Relaxed structures from a DFT study of Zn substituting for Co at the coincidence interface of Si-terminated CoSi2(111) with β-Si3N4(0001)

They can include metastable forms and reference structures, such as a clean host or a free molecule. Learned potentials proposed many of the starting structures, and made any amorphous part.

A periodic cell (Co19N32Si64Zn), relaxed in r2SCAN with the first 26 atoms held:
116
Lattice="7.5171 0 0 -3.7586 6.51 0 3.7586 -2.17 27.2728" pbc="T T T"
Si 3.755 2.171 0.519
Si 0.167 2.176 0.615
Si -1.964 5.275 0.615
Si 1.785 5.571 0.615
Si 9.728 -1.459 23.218
Si 5.142 -1.187 23.218
Si 7.67 2.648 23.218
N -0.004 4.341 23.22
N 2.367 0.247 23.263
N 6.115 1.931 23.263
N 2.783 4.335 23.263
N 8.937 -1.884 24.659
N 5.17 -0.29 24.659
N 8.434 2.176 24.659
Si 2.268 1.125 24.775
Si 5.404 1.406 24.775
N 3.755 2.171 24.774
Si 3.593 3.982 24.775
Si 9.295 -1.256 26.278
Si 5.535 -0.913 26.278
Si 7.711 2.172 26.278
Si 3.755 2.171 26.638
Co 7.246 -2.151 27.038
Co 9.51 0.845 27.038
Co 5.784 1.308 27.038
Co -0.004 4.341 27.212
Si 3.702 0.016 2.104
Si 5.643 3.204 2.104
Si 1.914 3.289 2.106
Si 7.51 -0.001 2.199
Co 0.042 2.18 2.87
Co 3.754 2.171 2.866
Co -1.902 5.38 2.873
Co 1.842 5.461 2.873
Si 1.89 1.063 3.654
Si 5.644 1.111 3.653
Si -0.007 4.341 3.653
Si 3.725 4.338 3.653
Si -0.005 2.168 5.178
Si 3.749 2.168 5.17
Si -1.889 5.419 5.178
Si 1.867 5.426 5.179
Co 1.873 1.087 5.944
Co 5.625 1.084 5.943
Co 3.751 4.334 5.944
Co -0.009 4.338 5.955
Si 3.745 -0.002 6.715
Si 7.509 0 6.708
Si 5.635 3.249 6.716
Si 1.874 3.261 6.718
Si 5.606 1.044 8.227
Si 1.845 1.122 8.229
Si 3.792 4.338 8.229
Si -0.01 4.337 8.253
Co 3.673 -0.009 9.031
Co 7.506 -0.002 9.012
Co 5.669 3.191 9.033
Co 1.9 3.32 9.034
Si 3.747 2.167 9.677
Si 0.073 2.142 9.785
Si -1.955 5.361 9.785
Si 1.848 5.507 9.783
Si 3.529 -0.07 11.273
Si 7.51 0 11.316
Si 5.803 3.099 11.274
Si 1.92 3.483 11.276
Co 5.484 -0.802 12.146
Co 0.309 2.155 12.147
Co 5.459 5.159 12.147
Zn 3.75 2.172 12.177
Si -0.008 4.34 12.565
Si 1.873 0.785 12.922
Si 5.891 1.238 12.921
Si 3.488 4.49 12.92
Si 5.219 -1.107 14.418
Si 0.179 2.539 14.418
N -0.006 4.341 14.424
Si 5.857 5.08 14.418
N 2.318 0.265 14.546
N 6.119 1.882 14.546
N 2.819 4.366 14.546
N 5.126 -0.234 15.929
N 0.982 2.184 15.929
N 3.752 2.171 15.944
N 5.149 4.562 15.93
Si 2.369 1.182 15.972
Si 5.3 1.467 15.972
Si 3.588 3.864 15.972
Si 5.129 -1.153 17.392
N 2.349 0.225 17.413
N 6.139 1.928 17.413
Si 0.186 2.64 17.392
N -0.006 4.341 17.378
N 2.77 4.359 17.413
Si 5.943 5.025 17.392
N 5.15 -0.217 18.854
Si 2.379 1.145 18.876
Si 5.329 1.494 18.876
N 0.986 2.155 18.854
N 3.753 2.171 18.872
Si 3.552 3.874 18.876
N 5.123 4.574 18.854
Si 9.697 -1.491 20.314
Si 5.128 -1.145 20.314
N 2.358 0.22 20.335
N 6.141 1.937 20.335
Si 7.713 2.639 20.314
N -0.005 4.341 20.305
N 2.763 4.355 20.335
N 5.157 -0.226 21.776
Si 2.375 1.158 21.798
Si 5.321 1.483 21.798
N 0.976 2.154 21.776
N 3.754 2.171 21.806
Si 3.567 3.872 21.798
N 5.129 4.585 21.776

A periodic cell (Co19N32Si64Zn), relaxed in r2SCAN with the first 26 atoms held:
116
Lattice="7.5171 0 0 -3.7586 6.51 0 3.7586 -2.17 27.2728" pbc="T T T"
Si 3.755 2.171 0.519
Si 0.167 2.176 0.615
Si -1.964 5.275 0.615
Si 1.785 5.571 0.615
Si 9.728 -1.459 23.218
Si 5.142 -1.187 23.218
Si 7.67 2.648 23.218
N -0.004 4.341 23.22
N 2.367 0.247 23.263
N 6.115 1.931 23.263
N 2.783 4.335 23.263
N 8.937 -1.884 24.659
N 5.17 -0.29 24.659
N 8.434 2.176 24.659
Si 2.268 1.125 24.775
Si 5.404 1.406 24.775
N 3.755 2.171 24.774
Si 3.593 3.982 24.775
Si 9.295 -1.256 26.278
Si 5.535 -0.913 26.278
Si 7.711 2.172 26.278
Si 3.755 2.171 26.638
Co 7.246 -2.151 27.038
Co 9.51 0.845 27.038
Co 5.784 1.308 27.038
Co -0.004 4.341 27.212
Si 3.696 0.002 2.098
Si 5.641 3.188 2.095
Si 1.914 3.276 2.099
Si 7.508 -0.017 2.192
Co 0.045 2.161 2.857
Co 3.751 2.154 2.859
Co -1.907 5.365 2.863
Co 1.841 5.448 2.86
Si 1.89 1.046 3.642
Si 5.644 1.096 3.629
Si -0.008 4.324 3.618
Si 3.723 4.322 3.635
Si -0.006 2.137 5.158
Si 3.743 2.142 5.16
Si -1.897 5.393 5.162
Si 1.864 5.4 5.158
Co 1.868 1.059 5.932
Co 5.622 1.056 5.91
Co -0.01 4.304 5.9
Co 3.739 4.308 5.918
Si 3.743 -0.037 6.667
Si 7.502 -0.03 6.688
Si 1.866 3.228 6.703
Si 5.627 3.222 6.661
Si 5.603 1.02 8.188
Si 1.853 1.081 8.215
Si -0.019 4.278 8.183
Si 3.772 4.293 8.198
Co 3.694 -0.081 8.958
Co 7.505 -0.03 8.988
Co 5.657 3.173 8.956
Co 1.875 3.271 9.029
Si 1.862 5.431 9.64
Si 3.752 2.105 9.695
Si -1.947 5.325 9.732
Si 0.02 2.121 9.776
Si 3.494 -0.047 11.185
Si 5.65 3.093 11.194
Si 7.621 0.018 11.275
Si 1.974 3.164 11.274
Co 3.785 2.033 11.975
Zn 5.581 -0.819 12.131
Co 5.468 5.191 12.127
Co 0.175 2.115 12.165
Si -0.081 4.27 12.512
Si 2.007 0.939 12.918
Si 3.689 4.055 12.935
Si 5.629 1.456 13.053
Si 0.175 2.551 14.433
N 0.023 4.389 14.374
Si 5.857 5.128 14.406
Si 5.246 -1.072 14.499
N 2.836 4.374 14.5
N 2.311 0.302 14.551
N 6.099 1.979 14.643
N 0.979 2.211 15.947
N 5.15 4.595 15.926
N 5.15 -0.203 15.987
Si 2.361 1.204 15.985
Si 5.289 1.509 16.043
N 3.74 2.198 15.985
Si 3.586 3.893 15.965
Si 5.133 -1.137 17.432
N 2.347 0.243 17.423
Si 0.188 2.663 17.412
N -0.005 4.364 17.384
N 2.773 4.379 17.419
Si 5.94 5.045 17.395
N 6.142 1.957 17.464
N 5.15 -0.203 18.883
Si 2.38 1.158 18.887
Si 5.329 1.508 18.911
N 0.993 2.174 18.867
N 3.754 2.182 18.892
Si 3.554 3.884 18.88
N 5.124 4.587 18.857
Si 9.696 -1.484 20.317
Si 5.128 -1.14 20.331
N 2.357 0.226 20.34
Si 7.716 2.648 20.326
N -0.005 4.349 20.312
N 2.763 4.362 20.34
N 6.146 1.948 20.359
N 5.155 -0.222 21.785
Si 2.377 1.161 21.803
Si 5.319 1.486 21.809
N 0.982 2.16 21.781
N 3.754 2.174 21.811
Si 3.568 3.874 21.801
N 5.129 4.588 21.777
